First-principles data

Crystal	Space group	System	experiment	Method	Remark	Result
Li7TaO6	R3	Co substituting for Li (site 1 of 3), 1 in 14	-	HISS	doubtful	calculated max. energy gap near E_F 3.438 eV
TiO2(B)	C2/m	bismuth at the titanium position (5-fold site), site fraction 1/12	TiO2 (TiO2 (B), C2/m): band gap = 3.0 eV (n-type)	HSE	-	calculated max. energy gap near E_F 1.733 eV; calculated energy of the lowest unoccupied state relative to the highest occupied state 0.972 eV; total magnetization of the cell 1 μB; largest local spin magnetic moment μ_spin 0.154 μB
In5Al2As7	I-4m2	-	-	HSE	-	calculated max. energy gap near E_F 0.931 eV; calculated energy of the lowest unoccupied state relative to the highest occupied state 0.931 eV
CaAu2GeS2Se2	C2	-	-	r²SCAN+D3(BJ)-ATM	-	calculated max. energy gap near E_F 1.345 eV; calculated energy of the lowest unoccupied state relative to the highest occupied state 1.345 eV